Computed values

Q: What does HSE06 give for ZnSbP in P3m1?
A: The E_f is 0.14 eV atom⁻¹.